Calculated properties

With transition-state theory on rev-vdW-DF2//r2SCAN+rVV10, we obtain for the reaction O-H* + Ru(EtCp)2 → O-Ru(EtCp)* + EtCpH (Ru(EtCp)2 = bis(ethylcyclopentadienyl)ruthenium) at a full inhibitor layer of 2,2,6,6-tetramethyl-3,5-heptanedione (enol) (bound by Hthd + OH* → C11H19O2* + H2O; 1.4 per nm²), less one molecule per cell, on amorphous SiO<sub>2</sub> with 4.1×10¹⁴ OH/cm² (in-plane cell area 1.45 nm², pressure of the gas 10 Pa) (remark: not checked against measurements; one patch of a glass that a learned potential made; the slab has a lower form; with estimated vibrations) a base-10 logarithm of the product desorption rate constant in s⁻¹ at 250 °C of -1.0. With transition-state theory on optB88-vdW//r2SCAN+rVV10, we obtain for bis(1-dimethylamino-2-propoxo)copper adsorbed on bare (111) face of copper (in-plane cell area 1.48 nm², pressure of the gas 10 Pa) (remark: not checked against measurements; a lower, reacted state exists) a log10 of the fractional coverage of physisorbed or chemisorbed intact molecules in equilibrium with the gas at 250 °C, not counting reactions of 0.0. With transition-state theory on r2SCAN+rVV10, we obtain for the reaction Ta(NMe2)5 → Ta(NMe2)4* + NMe2* (Ta(NMe2)5 = pentakis(dimethylamido)tantalum) at a full inhibitor layer of bis(dimethylamino)dimethylsilane (bound by SiMe2(NMe2)2 → SiC4H12N* + C2H6N*; 1.3 per nm²), less one molecule per cell, on clean distorted cubic-phase TaN(100) (in-plane cell area 1.54 nm², pressure of the gas 10 Pa) (remark: not checked against measurements; from a constrained structure, not a true saddle; its electronic state is in doubt; the ideal slab's distortion is peculiar to this cell; with estimated vibrations) a log10 of the site-normalized forward reaction rate in s⁻¹ at 250 °C, treating the reaction as irreversible of 4.1. Calculations on the reaction C3H7O* + H2O → iPrOH + OH* at a full inhibitor layer of isopropanol (bound by iPrOH + OH* → C3H7O* + H2O; 5.0 per nm²) on amorphous HfO<sub>2</sub> with 6.7×10¹⁴ OH/cm² (in-plane cell area 1.19 nm², pressure of the gas 10 Pa) with transition-state theory on optB88-vdW//r2SCAN+rVV10 (remark: r2SCAN+rVV10 missed its lab check on layers' densities and losses; an unconfirmed saddle; one patch of a glass that a learned potential made; other bonds change too; the loss may only thin the layer; the product isn't quite the equation's; the top comes before the co-reactant splits; with estimated vibrations) yield a log10(r<sub>net</sub> / s⁻¹) per site at 150 °C, competing reactions neglected of 1.3, a log10(r<sub>net</sub> / s⁻¹) per site at 250 °C, competing reactions neglected of 1.7, a log10(r<sub>net</sub> / s⁻¹) per site at 350 °C, competing reactions neglected of 2.0 and a log10(r<sub>net</sub> / s⁻¹) per site at 450 °C, competing reactions neglected of 2.2. With ωB97M-V//r2SCAN+rVV10, we obtain for the reaction N-H* + HfCp(NMe2)3 → N-Hf(C5H5)(NMe2)2* + HNMe2 (HfCp(NMe2)3 = (cyclopentadienyl)tris(dimethylamido)hafnium) at a full inhibitor layer of octylphosphonic acid (bound by OctPO3H2 + NH2* → PC8H18O3* + NH3; 4.3 per nm²) on a-Si<sub>3</sub>N<sub>4</sub> with 4.3 NH<sub>2</sub>/nm² and 4.3 NH/nm² (1.16 nm² surface unit cell) (remark: not checked against measurements; from a constrained structure, not a true saddle; its edge-sharing tetrahedra may be unusually reactive; one patch of a glass that a learned potential made; other bonds change too; the slab has a lower form) a transition-state level, with the zero of energy at the separated reactants of 13.11 eV, an activation energy from the adsorbed state of 13.82 eV and a ΔE‡ shift of the TS level by the inhibitor (inhibited − uninhibited, best site on each) of 13.65 eV. Calculations on the reaction C4H9S* → C4H8 + SH* at a full inhibitor layer of butanethiol (bound by BuSH + OH* → C4H9S* + H2O; 5.5 per nm²) on hydroxylated wurtzite ZnO(0001), with 5.6 bridging OH per nm² (1.44 nm² cell) with r2SCAN+rVV10 (remark: this method missed its lab check on layers' densities and losses; the polar slab has an unscreened field) yield an activation barrier of 2.81 eV, a reaction energy ΔE, products in the adsorbed state of 0.97 eV, a ΔE<sub>rxn</sub> to the separated products of 1.39 eV and a desorption energy E<sub>des</sub> of the gas-phase product of 0.42 eV. With transition-state theory on optB88-vdW//r2SCAN+rVV10, we obtain for the reaction AlCl3 → AlCl* + Cl* + Cl* at a full inhibitor layer of (dimethylamino)trimethylsilane (bound by SiMe3(NMe2) → SiC5H14N* + ½ H2; 2.0 per nm²), less one molecule per cell, on bare (110) face of molybdenum (in-plane cell area 1.54 nm², pressure of the gas 10 Pa) (remark: not checked against measurements; an upper limit; with estimated vibrations) a log10(r<sub>net</sub> / s⁻¹) per site at 150 °C, competing reactions neglected of 4.3, a log10(r<sub>net</sub> / s⁻¹) per site at 250 °C, competing reactions neglected of 4.3 and a log10(r<sub>net</sub> / s⁻¹) per site at 350 °C, competing reactions neglected of 4.3. With rev-vdW-DF2//r2SCAN+rVV10, we obtain for the reaction Ru(CO)3(dmbd·H)* + H2 → RuH(CO)3* + dmbd·H2 on TiN(111), with a full layer of O in the places of the next N, and H on one O in three, carrying the product of O-H* + Ru(dmbd)(CO)3 → O-Ru(CO)3(dmbd·H)* (0.93 nm² surface unit cell) (remark: not checked against measurements; other bonds change too; the reference surface relaxed to a lower form) an energy of the adsorbed products relative to the separated reactants of -0.08 eV and a desorption energy E<sub>des</sub> of the gas-phase product of 0.39 eV. Calculations on the reaction Ru(EtCp)* + H2 → RuH* + EtCpH on amorphous MoO3 with 4.1 OH per nm² (a model of molybdenum's native oxide), carrying the product of O-H* + Ru(EtCp)(dmpd) → O-Ru(EtCp)* + Hdmpd (1.46 nm² cell, gas at 10 Pa) with transition-state theory on optB88-vdW//r2SCAN+rVV10 (remark: not checked against measurements; from a constrained structure, not a true saddle; one patch of a glass that a learned potential made; the precursor's own reaction is doubtful; with estimated vibrations) yield a log10(r<sub>net</sub> / s⁻¹) per site at 150 °C, competing reactions neglected of -19.6, a log10(r<sub>net</sub> / s⁻¹) per site at 250 °C, competing reactions neglected of -14.4, a log10(r<sub>net</sub> / s⁻¹) per site at 350 °C, competing reactions neglected of -10.9 and a log10(r<sub>net</sub> / s⁻¹) per site at 450 °C, competing reactions neglected of -8.4. Calculations on the reaction C6H5* + H2O → C6H6 + OH* at a full inhibitor layer of C6H6 (bound by C6H6 → C6H5* + ½ H2; 2.7 per nm²) on bare (110) face of tungsten (1.48 nm² surface unit cell) with rev-vdW-DF2//r2SCAN+rVV10 (remark: r2SCAN+rVV10 missed its lab check on layers' densities and losses) yield a transition-state level, with the zero of energy at the separated reactants of -0.19 eV, an energy of the adsorbed products relative to the separated reactants of -0.75 eV, a reaction energy from the separated reactants to the separated products of 0.35 eV and a desorption energy E<sub>des</sub> of the gas-phase product of 1.10 eV. With transition-state theory on rev-vdW-DF2//r2SCAN+rVV10, we obtain for the reaction Hf(NMe2)4 → Hf(NMe2)3* + NMe2* (Hf(NMe2)4 = tetrakis(dimethylamido)hafnium) on Ru(0001) + (2×2)-O_hcp at θ = 1/4 (in-plane cell area 1.01 nm², pressure of the gas 10 Pa) (remark: this method missed its lab check on sticking probabilities; an approximate top, which may be no true saddle; crowded by its periodic images; the saddle may be that of another motion) a log10 k<sub>fwd</sub> (k<sub>fwd</sub> in s⁻¹, adsorbed reactant) at 250 °C of 11.1. With transition-state theory on rev-vdW-DF2//r2SCAN+rVV10, we obtain for H2O adsorbed on a full inhibitor layer of butanethiol (bound by BuSH + OH* → C4H9S* + H2O; 5.7 per nm²) on native cobalt oxide, modelled as wurtzite CoO(0001) with 5.7 bridging OH/nm² (in-plane cell area 1.40 nm², pressure of the gas 10 Pa) (remark: r2SCAN+rVV10 missed its lab check on layers' densities and losses; includes a rearrangement of the surface; may be too slow, as its settled product isn't used; this method nearly closes the oxide's gap) a log10 of the fractional coverage of physisorbed or chemisorbed intact molecules in equilibrium with the gas at 250 °C, not counting reactions of -14.1. With r2SCAN+rVV10, we obtain for the reaction Ru(tmm)(CO)3 → Ru(tmm)(CO)2* + CO (Ru(tmm)(CO)3 = tricarbonyl(trimethylenemethane)ruthenium) at a full inhibitor layer of aniline (bound by aniline + OH* → C6H6N* + H2O; 3.3 per nm²), less one molecule per cell, on OH-terminated hexagonal La<sub>2</sub>O<sub>3</sub>(0001) at a coverage of 10.0 OH nm⁻² (1.20 nm² surface unit cell) (remark: not checked against measurements; the slab has a lower form; the surface has many forms, and lower ones may exist) a transition-state level, with the zero of energy at the separated reactants of 1.13 eV, an activation energy from the adsorbed state of 1.94 eV, a ΔE‡ shift of the TS level by the inhibitor (inhibited − uninhibited, best site on each) of 0.33 eV, an energy of the adsorbed products relative to the separated reactants of 0.98 eV and a reaction energy from the separated reactants to the separated products of 1.02 eV. Calculations on the reaction MoH(C5H5)2* + H2 → MoH2(C5H5)* + CpH on Cu2O(100) with 5.6 bridging OH per nm² (a model of copper's native oxide), carrying the product of MoCp2H2 → MoH(C5H5)2* + H* (in-plane cell area 1.43 nm², pressure of the gas 10 Pa) with transition-state theory on r2SCAN+rVV10 (remark: not checked against measurements) yield an Arrhenius parameter E<sub>a</sub> for the rate constant from the adsorbed state at 250 °C of 1.99 eV, a log10 of the prefactor of the reaction from the adsorbed state in s⁻¹ at 250 °C of 10.2, a log10 k<sub>fwd</sub> (k<sub>fwd</sub> in s⁻¹, adsorbed reactant) at 250 °C of -9.0, a log10(k<sub>rev</sub>/s⁻¹) at 250 °C of 1.0, a −k<sub>B</sub> d ln k<sub>des</sub>/d(1/T) of the gaseous product at 250 °C of 1.03 eV and a log10 of the pre-exponential factor for product desorption in s⁻¹ at 250 °C of 18.2. With transition-state theory on HSE06-D3(BJ)//r2SCAN+rVV10, we obtain for H2 adsorbed on amorphous Al2O3 with 7.2 OH per nm², carrying the product of O-H* + MoOF4 → O-MoOF3* + HF (1.11 nm² cell) (remark: not checked against measurements; one patch of a glass that a learned potential made; the slab has a lower form) a log10 of the rate constant for non-dissociative desorption in s⁻¹ at 250 °C of 13.0, a log10 of the rate constant for non-dissociative desorption in s⁻¹ at 350 °C of 13.0 and a log10 of the rate constant for non-dissociative desorption in s⁻¹ at 450 °C of 13.0.